| Crystal | Case | Functional | Remark | Result |
|---|---|---|---|---|
| Ge-O bond breaking by acid hydrolysis (H3O⁺, aqueous) in the GeCl(OH)2-OGeH3 cluster model of GeO2 | extra explicit waters: 3, etchant: 1 M, mechanism: associative, path: alternative to the lowest found | LC-ωPBE-D3(BJ)/SMD//B3LYP-D4 | this method missed its lab check | Δ‡G at 25 °C (greatest increase from the reactants or any preceding local minimum) 61.7 kJ mol⁻¹ |
| the aqueous cleavage of the Si-N bond of SiF3-NHSiH3 (a cluster model of silicon nitride) by OH⁻ | 3 further explicit waters, etchant at 1 mol/L, associative path | ωB97M-V/C-PCM//B3LYP-D4 | this method missed its lab check; ωB97M-V's Si-N barriers are far below those from measured etch rates | Δ‡G at 25 °C (greatest increase from the reactants or any preceding local minimum) 61.2 kJ mol⁻¹; base-10 logarithm of the per-bond Eyring rate in s⁻¹ at 25 °C and an etchant concentration of 1 mol L⁻¹ 2.1 |
| aqueous-phase H2O2 oxidation of the Si(SiH3)2(OH)-SiH3 cluster model of Si at its Si-Si bond | concerted oxidation pathway, an alternative to the lowest one located, 2 additional explicit waters, etchant concentration 1 mol/L | PBE0-D3(BJ)/SMD//B3LYP-D4 | this method missed its lab check | Δ‡G at 25 °C (greatest increase from the reactants or any preceding local minimum) 99.1 kJ mol⁻¹ |
| Si–Si bond cleavage in the silicon cluster model SiH(SiH3)2-SiH3 by aqueous HO2⁻ with the O–O bond left intact | explicit solvation by 3 further H2O, 1 mol dm⁻³ etchant, by an associative mechanism | r²SCAN-D4/SMD//B3LYP-D4 | this method missed its lab check | Δ‡G at 25 °C (greatest increase from the reactants or any preceding local minimum) 76.2 kJ mol⁻¹; base-10 logarithm of the per-bond Eyring rate in s⁻¹ at 25 °C and an etchant concentration of 1 mol L⁻¹ -0.5 |
| SiH3-H oxidation at the Si-H bond (oxidant: H2O2, solvent: water) | extra explicit H2O: 3, etchant: 1 mol/L, mechanism: one-step oxidation | ωB97M-V/C-PCM//B3LYP-D4 | this method missed its lab check | Δ‡G at 25 °C (greatest increase from the reactants or any preceding local minimum) 143.1 kJ mol⁻¹; base-10 logarithm of the per-bond Eyring rate in s⁻¹ at 25 °C and an etchant concentration of 1 mol L⁻¹ -12.3 |
| aqueous cleavage of the Si-O bond of Si(OSi(OH)3)2F-OSi(OH)3 (a cluster model of SiO2) by water | associative pathway in pure water, 3 extra explicit H2O | r²SCAN-D4/SMD//B3LYP-D4 | this method missed its lab check | Δ‡G at 25 °C (greatest increase from the reactants or any preceding local minimum) 63.2 kJ mol⁻¹; log10 of the Eyring rate constant per bond (s⁻¹) in pure water at 25 °C 1.7 |
| the aqueous cleavage of the Si-O bond of Si(CH3)3-OSi(OH)3 (a cluster model of a silylated oxide or low-k film) by HF | 3 further explicit waters, etchant at 1 mol/L, associative path | ωB97M-V/C-PCM//B3LYP-D4 | this method missed its lab check | Δ‡G at 25 °C (greatest increase from the reactants or any preceding local minimum) 130.1 kJ mol⁻¹; base-10 logarithm of the per-bond Eyring rate in s⁻¹ at 25 °C and an etchant concentration of 1 mol L⁻¹ -10.0 |
| water attack on the SiN_x model cluster Si(NH2)F2-NHSiH3 in the aqueous phase with rupture of the Si–N bond | associative pathway in pure water, 3 extra explicit H2O | PBE0-D3(BJ)/SMD//B3LYP-D4 | this method missed its lab check; probably overstates the barrier, as another protonated group would leave first; another path, with a much lower barrier, may be taken instead; ωB97M-V's Si-N barriers are far below those from measured etch rates | Δ‡G at 25 °C (greatest increase from the reactants or any preceding local minimum) 53.1 kJ mol⁻¹; log10 of the Eyring rate constant per bond (s⁻¹) in pure water at 25 °C 3.5 |
| HF2⁻ attack on Si(SiH3)3–Cl (molecular model of silicon after a halogen etch) in water with rupture of the Si–Cl bond | adduct-free direct pathway, 1 M etchant, 3 added explicit waters | ωB97M-V/SMD//B3LYP-D4 | this method missed its lab check; rough, as its top isn't a saddle | activation free energy at 25 °C (largest rise from the reactants or any earlier minimum, on or off the pathway) 68.4 kJ mol⁻¹; base-10 logarithm of the per-bond Eyring rate in s⁻¹ at 25 °C and an etchant concentration of 1 mol L⁻¹ 0.8; log10 k_Eyring (second order, per bond, k in L mol⁻¹ s⁻¹, dilute limit, 25 °C) 2.9 |
| breaking of the Si–N bond by two molecules of aqueous HF in a Si(NH2)3-NHSiH3 cluster representing silicon nitride | associative reaction path, 1 M etchant as a preformed complex, 3 added explicit waters | PBE0-D3(BJ)/SMD//B3LYP-D4 | this method missed its lab check; probably overstates the barrier, as another protonated group would leave first; ωB97M-V's Si-N barriers are far below those from measured etch rates | Δ‡G at 25 °C (greatest increase from the reactants or any preceding local minimum) 46.2 kJ mol⁻¹; log10 of the reaction rate per bond in 1/s from the Eyring equation at 25 °C with the preassociated etchant complex at 1 M 4.7 |
| the aqueous cleavage of the Si-O bond of Si(SiH3)3-OH (a cluster model of silicon) by HF | 3 further explicit waters, etchant at 1 mol/L, associative path | ωB97M-V/C-PCM//B3LYP-D4 | this method missed its lab check | Δ‡G at 25 °C (greatest increase from the reactants or any preceding local minimum) 79.8 kJ mol⁻¹; base-10 logarithm of the per-bond Eyring rate in s⁻¹ at 25 °C and an etchant concentration of 1 mol L⁻¹ -1.2 |
| Si–H bond cleavage in the silicon cluster model SiH(SiH3)2-H by HF2⁻ in aqueous solution | explicit solvation by 2 further H2O, 1 mol dm⁻³ etchant, by an associative mechanism | ωB97M-V/SMD//B3LYP-D4 | this method missed its lab check | Δ‡G at 25 °C (greatest increase from the reactants or any preceding local minimum) 76.7 kJ mol⁻¹; base-10 logarithm of the per-bond Eyring rate in s⁻¹ at 25 °C and an etchant concentration of 1 mol L⁻¹ -0.7; log10 k_Eyring (second order, per bond, k in L mol⁻¹ s⁻¹, dilute limit, 25 °C) -0.7 |
| Ge-H scission by HF2⁻ (aq., GeH2(SiH3)-H cluster for SiGe) | adduct-free direct pathway, 1 M etchant, 3 added explicit waters | PBE0-D3(BJ)/SMD//B3LYP-D4 | this method missed its lab check; ωB97M-V's barriers for Ge and SiGe are far above those from measured etch rates | Δ‡G at 25 °C (greatest increase from the reactants or any preceding local minimum) 127.8 kJ mol⁻¹; base-10 logarithm of the per-bond Eyring rate in s⁻¹ at 25 °C and an etchant concentration of 1 mol L⁻¹ -9.6 |
| reaction of the HF2⁻ anion with GeH2(SiH3)–SiH3 (model compound for SiGe) that cleaves the Ge–Si linkage in water | adduct-free direct pathway, 1 M etchant, 3 added explicit waters | LC-ωPBE-D3(BJ)/SMD//B3LYP-D4 | this method missed its lab check; ωB97M-V's barriers for Ge and SiGe are far above those from measured etch rates | Δ‡G at 25 °C (greatest increase from the reactants or any preceding local minimum) 172.8 kJ mol⁻¹; base-10 logarithm of the per-bond Eyring rate in s⁻¹ at 25 °C and an etchant concentration of 1 mol L⁻¹ -17.5 |
| Si-O bond-breaking step in the wet etch of Si(OSiH3)2(CH3)-OSiH3 (low-k organosilicate glass cluster model) by aqueous HF with HCl | reactants plus 3 explicit H2O, preformed etchant complex conc. 1 M, associative mechanism, alt. to lowest path found | LC-ωPBE-D3(BJ)/SMD//B3LYP-D4 | this method missed its lab check | Δ‡G at 25 °C (greatest increase from the reactants or any preceding local minimum) 86.1 kJ mol⁻¹ |
| attack of aqueous OH⁻, accompanied by N(CH3)4⁺, that breaks the Ge–Ge bond of the Ge cluster model GeH2(GeH3)-GeH3 | 3 extra explicit H2O, [preassociated etchant] = 1 M, direct route, no adduct | ωB97M-V/SMD//B3LYP-D4 | this method missed its lab check; ωB97M-V's barriers for Ge and SiGe are far above those from measured etch rates | Δ‡G at 25 °C (greatest increase from the reactants or any preceding local minimum) 100.5 kJ mol⁻¹; log10 of the reaction rate per bond in 1/s from the Eyring equation at 25 °C with the preassociated etchant complex at 1 M -4.8 |
| HF/H3O⁺-mediated cleavage of the Hf–N bond in aqueous solution (oxidised hafnium nitride surface modelled as a Hf(OH)3-NH2 cluster) | 3 extra explicit H2O, [preassociated etchant] = 1 M, via initial coordination of the entering group to the metal | PBE0-D3(BJ)/SMD//B3LYP-D4 | this method missed its lab check; the metal has fewer neighbors than in many solids, so may react far more easily than its film; the metal may hold too few waters; ωB97M-V's barriers on metals are below measured ones | Δ‡G at 25 °C (greatest increase from the reactants or any preceding local minimum) 50.0 kJ mol⁻¹; log10 of the reaction rate per bond in 1/s from the Eyring equation at 25 °C with the preassociated etchant complex at 1 M 4.0 |
| Si–O bond cleavage by H3PO4 in the low-k organosilicate cluster model Si(OSiH3)2(CH3)-OSiH3 in aqueous solution | explicit solvation by 3 further H2O, 1 mol dm⁻³ etchant, by an associative mechanism | LC-ωPBE-D3(BJ)/SMD//B3LYP-D4 | this method missed its lab check | Δ‡G at 25 °C (greatest increase from the reactants or any preceding local minimum) 86.3 kJ mol⁻¹; base-10 logarithm of the per-bond Eyring rate in s⁻¹ at 25 °C and an etchant concentration of 1 mol L⁻¹ -2.3 |
| H3PO4-induced splitting of Si(OH)F2-OSiH3 (SiO2 model cluster) at its Si–O bond under aqueous conditions | explicit solvation by 3 further H2O, 1 mol dm⁻³ etchant, by an associative mechanism | LC-ωPBE-D3(BJ)/SMD//B3LYP-D4 | this method missed its lab check | Δ‡G at 25 °C (greatest increase from the reactants or any preceding local minimum) 50.7 kJ mol⁻¹; base-10 logarithm of the per-bond Eyring rate in s⁻¹ at 25 °C and an etchant concentration of 1 mol L⁻¹ 3.9 |
| splitting of the silicon model compound Si(SiH3)2(OH)-SiH3 at the Si-Si bond by the F⁻ anion in water | extra explicit waters: 6, etchant: 1 M, mechanism: associative, path: alternative to the lowest found | r²SCAN-D4/SMD//B3LYP-D4 | this method missed its lab check | Δ‡G at 25 °C (greatest increase from the reactants or any preceding local minimum) 68.7 kJ mol⁻¹ |
| the aqueous oxidation of the Ge-Ge bond of GeH(GeH3)F-GeH3 (a cluster model of germanium) by HO2⁻ | 3 further explicit waters, etchant at 1 mol/L, multistep oxidation | ωB97M-V/SMD//B3LYP-D4 | this method missed its lab check; ωB97M-V's barriers for Ge and SiGe are far above those from measured etch rates | Δ‡G at 25 °C (greatest increase from the reactants or any preceding local minimum) 89.3 kJ mol⁻¹; base-10 logarithm of the per-bond Eyring rate in s⁻¹ at 25 °C and an etchant concentration of 1 mol L⁻¹ -2.8; log10 k_Eyring (second order, per bond, k in L mol⁻¹ s⁻¹, dilute limit, 25 °C) -0.5 |
| Ge–Si bond oxidation in Ge(SiH3)F2-SiH3 (SiGe model cluster) by aqueous HO2⁻ | 3 additional explicit water molecules, 1 M etchant, stepwise oxidation | ωB97M-V/C-PCM//B3LYP-D4 | this method missed its lab check; ωB97M-V's barriers for Ge and SiGe are far above those from measured etch rates | activation free energy at 25 °C (largest rise from the reactants or any earlier minimum, on or off the pathway) 59.5 kJ mol⁻¹; base-10 logarithm of the per-bond Eyring rate in s⁻¹ at 25 °C and an etchant concentration of 1 mol L⁻¹ 2.4 |
| HF-induced splitting of Si(OH)3-OSiH3 (SiO2 model cluster) at its Si–O bond under aqueous conditions | explicit solvation by 4 further H2O, 1 mol dm⁻³ etchant, by an associative mechanism | ωB97M-V/SMD//B3LYP-D4 | this method missed its lab check | Δ‡G at 25 °C (greatest increase from the reactants or any preceding local minimum) 58.1 kJ mol⁻¹; base-10 logarithm of the per-bond Eyring rate in s⁻¹ at 25 °C and an etchant concentration of 1 mol L⁻¹ 2.6; log10 k_Eyring (second order, per bond, k in L mol⁻¹ s⁻¹, dilute limit, 25 °C) 2.6 |
| the aqueous cleavage of the Si-O bond of SiH(OH)2-OSiH3 (a cluster model of hydrogen silsesquioxane) by water (helped by H3PO4) | 3 further explicit waters, etchant at 1 mol/L, associative path | ωB97M-V/SMD//B3LYP-D4 | this method missed its lab check | Δ‡G at 25 °C (greatest increase from the reactants or any preceding local minimum) 83.3 kJ mol⁻¹; base-10 logarithm of the per-bond Eyring rate in s⁻¹ at 25 °C and an etchant concentration of 1 mol L⁻¹ -1.8; log10 k_Eyring (second order, per bond, k in L mol⁻¹ s⁻¹, dilute limit, 25 °C) -1.8 |
| breaking of the Si–H bond in SiH3-H by aqueous HF2⁻ | explicit solvation by 3 further H2O, 1 mol dm⁻³ etchant, by an associative mechanism | ωB97M-V/SMD//B3LYP-D4 | this method missed its lab check | Δ‡G at 25 °C (greatest increase from the reactants or any preceding local minimum) 69.5 kJ mol⁻¹; base-10 logarithm of the per-bond Eyring rate in s⁻¹ at 25 °C and an etchant concentration of 1 mol L⁻¹ 0.6; log10 k_Eyring (second order, per bond, k in L mol⁻¹ s⁻¹, dilute limit, 25 °C) 0.6 |
| the aqueous cleavage of the Si-Br bond of Si(SiH3)3-Br (a cluster model of silicon after a halogen's etch) by water (helped by HF) | 3 further explicit waters, etchant at 1 mol/L, an alternative to the lowest path found, direct path with no adduct | PBE0-D3(BJ)/SMD//B3LYP-D4 | this method missed its lab check | Δ‡G at 25 °C (greatest increase from the reactants or any preceding local minimum) 50.7 kJ mol⁻¹ |
| hydrolytic cleavage of the gallium–nitrogen bond of the GaN model compound Ga(OH)2(H2O)-NH2 by H2O in an aqueous medium | neat H₂O, hydrolytic route, 3 added explicit H₂O | ωB97M-V/SMD//B3LYP-D4 | this method missed its lab check; the metal has fewer neighbors than in many solids, so may react far more easily than its film; the metal may hold too few waters; ωB97M-V's barriers on metals are below measured ones | Δ‡G at 25 °C (greatest increase from the reactants or any preceding local minimum) 48.6 kJ mol⁻¹; log10 of the Eyring rate constant per bond (s⁻¹) in pure water at 25 °C 4.3 |
| aqueous Si-O scission with F⁻ as the etching species (Si(OH)3-OSi(OH)3 cluster for SiO2) | explicit solvation by 2 further H2O, 1 mol dm⁻³ etchant, by an associative mechanism | r²SCAN-D4/SMD//B3LYP-D4 | this method missed its lab check | Δ‡G at 25 °C (greatest increase from the reactants or any preceding local minimum) 60.4 kJ mol⁻¹; base-10 logarithm of the per-bond Eyring rate in s⁻¹ at 25 °C and an etchant concentration of 1 mol L⁻¹ 2.2 |
| splitting of the silicon model compound Si(SiH3)F2-SiH3 at the Si-Si bond by the F⁻ anion in water | explicit solvation by 3 further H2O, 1 mol dm⁻³ etchant, by an associative mechanism | ωB97M-V/C-PCM//B3LYP-D4 | this method missed its lab check | Δ‡G at 25 °C (greatest increase from the reactants or any preceding local minimum) 55.6 kJ mol⁻¹; base-10 logarithm of the per-bond Eyring rate in s⁻¹ at 25 °C and an etchant concentration of 1 mol L⁻¹ 3.1 |
| bond-cleaving attack of HF, accompanied by AcOH, on the Si–N bond of the Si3N4 cluster model Si(OH)3-NH2 in water | associative reaction path, 1 M etchant as a preformed complex, 3 added explicit waters | ωB97M-V/C-PCM//B3LYP-D4 | this method missed its lab check; ωB97M-V's Si-N barriers are far below those from measured etch rates | Δ‡G at 25 °C (greatest increase from the reactants or any preceding local minimum) 16.3 kJ mol⁻¹; log10 of the reaction rate per bond in 1/s from the Eyring equation at 25 °C with the preassociated etchant complex at 1 M 9.9 |
| the aqueous cleavage of the Hf-O bond of Hf(OH)3-OTi(OH)3 (a cluster model of doped or mixed HfO2) by HF | 3 further explicit waters, etchant at 1 mol/L, a path on which the metal first binds the new group | PBE0-D3(BJ)/SMD//B3LYP-D4 | this method missed its lab check; the metal has fewer neighbors than in many solids, so may react far more easily than its film; the metal may hold too few waters; ωB97M-V's barriers on metals are below measured ones; forms with a further bridge, which can be much lower, were left out | Δ‡G at 25 °C (greatest increase from the reactants or any preceding local minimum) 63.6 kJ mol⁻¹; base-10 logarithm of the per-bond Eyring rate in s⁻¹ at 25 °C and an etchant concentration of 1 mol L⁻¹ 1.6 |
| hydrolytic cleavage of the silicon–oxygen bond of the SiO2 model compound SiF3-OSi(OH)2F by H2O in an aqueous medium | associative pathway in pure water, 3 extra explicit H2O | ωB97M-V/SMD//B3LYP-D4 | this method missed its lab check | Δ‡G at 25 °C (greatest increase from the reactants or any preceding local minimum) 22.7 kJ mol⁻¹; log10 of the Eyring rate constant per bond (s⁻¹) in pure water at 25 °C 8.8 |